Calculated properties

Compound  Space group  System  Method  Remark  Result
Co₄Zr₃Ge₄  Immm  -  PBEsol  -  DOS within ~0.4 eV of EF 0.740 states/eV per atom; Voigt–Reuss–Hill shear modulus 94.83 GPa; Young's modulus E in the Hill approximation 242.2 GPa; νH 0.277; isotropic aggregate VP 6.078 km/s; polycrystalline transverse sound velocity 3.376 km/s
In₂ZnRh₂La  Cccm  -  HSEsol  doubtful  DOS within ~0.4 eV of EF 0.473 states/eV per atom
Mn₃Sc₂HfGe₃  Amm2  -  HSE06  -  DOS within ~0.4 eV of EF 0.327 states/eV per atom; spin polarisation of the electronic states near the Fermi level -62.77 %; highest spin magnetic moment among all atomic sites 4.100 Bohr magnetons; energy relative to the composition-weighted average of ScMnGe and HfMnGe in their P-62m forms 2.857 meV/atom
PtPd₃Fe₄  C222  -  PBEsol  -  DOS within ~0.4 eV of EF 0.955 states/eV per atom; spin polarisation of the electronic states near the Fermi level -64.93 %; Voigt–Reuss–Hill shear modulus 72.53 GPa; Young's modulus E in the Hill approximation 194.5 GPa; largest normal-mode wavenumber at the simulation cell's Brillouin-zone center 235.1 cm⁻¹; highest spin magnetic moment among all atomic sites 2.939 Bohr magnetons
IrCoCuAl3  P4mm  -  PBEsol+SOC  -  DOS within ~0.4 eV of EF 0.297 states/eV per atom; highest spin magnetic moment among all atomic sites 0.393 Bohr magnetons; magnitude of the largest atomic orbital magnetic moment 0.020 Bohr magnetons
NiPt₂Co  P-1  -  PBEsol+SOC  -  DOS within ~0.4 eV of EF 1.287 states/eV per atom; highest spin magnetic moment among all atomic sites 1.850 Bohr magnetons; magnitude of the largest atomic orbital magnetic moment 0.063 Bohr magnetons
Ag₂Nb₃  Fmmm  -  MS1  -  DOS within ~0.4 eV of EF 0.621 states/eV per atom
Co4ZrTaSi4  Cmmm  -  HSE06  -  DOS within ~0.4 eV of EF 0.298 states/eV per atom; Voigt–Reuss–Hill shear modulus 136.6 GPa; Young's modulus E in the Hill approximation 340.6 GPa; largest normal-mode wavenumber at the simulation cell's Brillouin-zone center 546.1 cm⁻¹; energy relative to the composition-weighted average of Co₂ZrSi₂ and Co₂TaSi₂ in their I4/mmm forms 3.099 meV/atom; νH 0.246
Nb3V3C2N4  P3m1  -  r2SCAN+SOC  -  DOS within ~0.4 eV of EF 0.535 states/eV per atom
AlInZn  P4/nmm  -  r2SCAN+D3(BJ)  doubtful  DOS within ~0.4 eV of EF 0.305 states/eV per atom
TaTiCN  P31m  -  rev-vdW-DF2  -  DOS within ~0.4 eV of EF 0.429 states/eV per atom
GaB₂N₂P  P3m1  -  HISS  -  DOS within ~0.4 eV of EF 0.074 states/eV per atom
Y4Si3Ge5  C2  -  HSE06  -  DOS within ~0.4 eV of EF 0.303 states/eV per atom; largest normal-mode wavenumber at the simulation cell's Brillouin-zone center 340.7 cm⁻¹; energy relative to the composition-weighted average of YSi₂ and YGe₂ in their I41/amd forms 20.94 meV/atom
NiPd  R-3m  -  BLYP+SOC  -  DOS within ~0.4 eV of EF 1.487 states/eV per atom; highest spin magnetic moment among all atomic sites 0.792 Bohr magnetons; magnitude of the largest atomic orbital magnetic moment 0.072 Bohr magnetons
RbKIn2PbSn  Imm2  -  PBEsol  doubtful  DOS within ~0.4 eV of EF 0.265 states/eV per atom
CrWCl5F  P1  -  PBEsol  not the ground state  DOS within ~0.4 eV of EF 0.653 states/eV per atom; spin polarisation of the electronic states near the Fermi level -23.79 %; highest spin magnetic moment among all atomic sites 2.716 Bohr magnetons; energy relative to the composition-weighted average of CrWF₆ and CrWCl₆ in their R-3 forms 33.26 meV/atom
HfGe  Pnma  -  LDA  -  DOS within ~0.4 eV of EF 0.293 states/eV per atom
Pt₃STe₃Se₂  R3  -  HSE06+D3(BJ)  -  DOS within ~0.4 eV of EF 0.240 states/eV per atom
Ga₃PNSb  Cm  -  AM05  -  DOS within ~0.4 eV of EF 0.161 states/eV per atom
Al₄AuPt₅Ca₂  Cmmm  -  HSE06  doubtful  DOS within ~0.4 eV of EF 0.243 states/eV per atom; energy relative to the composition-weighted average of CaPt₃Al₂ and CaAu₃Al₂ in their P6/mmm forms 4.491 meV/atom
HfTaGa  P4/nmm  -  SG4  doubtful  DOS within ~0.4 eV of EF 0.696 states/eV per atom
PtAl  P4/mmm  -  HSEsol  -  DOS within ~0.4 eV of EF 0.270 states/eV per atom; largest normal-mode wavenumber at the simulation cell's Brillouin-zone center 289.5 cm⁻¹
ordered V₂Se₀.₂₅S₀.₇₅  I4mm  -  vdW-DF3-opt1  -  DOS within ~0.4 eV of EF 0.758 states/eV per atom; energy relative to the composition-weighted average of V₂S and V₂Se in their P4/nmm forms 0.911 meV/atom
ordered Mg₀.₆Cd₀.₄  C2/m  -  HSEsol  -  DOS within ~0.4 eV of EF 0.274 states/eV per atom
InPd₂F₈  C2/m  uniaxial strain ε = -1% along [010]  HSE06  -  DOS within ~0.4 eV of EF 0.116 states/eV per atom; E_strain 0.572 meV/atom; uniaxial stress (tension positive) -1.283 GPa
NiZnSrSi₂N  F222  -  vdW-DF3-opt1  -  DOS within ~0.4 eV of EF 0.330 states/eV per atom; energy relative to the composition-weighted average of SrNi₂Si₂N and SrZn₂Si₂N in their I4/mmm forms 18.72 meV/atom
Pt₈NiFe  P2/m  -  r2SCAN  -  DOS within ~0.4 eV of EF 0.951 states/eV per atom; spin polarisation of the electronic states near the Fermi level -10.08 %; Voigt–Reuss–Hill shear modulus 75.48 GPa; Young's modulus E in the Hill approximation 205.7 GPa; largest normal-mode wavenumber at the simulation cell's Brillouin-zone center 279.2 cm⁻¹; highest spin magnetic moment among all atomic sites 3.408 Bohr magnetons
MnC₂  P6/mmm  using the MnB₂ cell parameters  r2SCAN  -  DOS within ~0.4 eV of EF 0.522 states/eV per atom; largest normal-mode wavenumber at the simulation cell's Brillouin-zone center 474.4 cm⁻¹; highest spin magnetic moment among all atomic sites 3.555 Bohr magnetons
Bi₂NiIn₂Ag  F222  -  r2SCAN+rVV10  -  DOS within ~0.4 eV of EF 0.445 states/eV per atom
W₂ZrN₃  R32  -  optB88-vdW  -  DOS within ~0.4 eV of EF 0.365 states/eV per atom
ordered Ta₁.₅Nb₂.₅Au  Amm2  -  HSE06  -  DOS within ~0.4 eV of EF 0.766 states/eV per atom; energy relative to the composition-weighted average of Ta₄Au and Nb₄Au in their Fmmm forms -3.794 meV/atom
RuPd2NiGe2  P-4m2  -  r2SCAN  -  DOS within ~0.4 eV of EF 0.773 states/eV per atom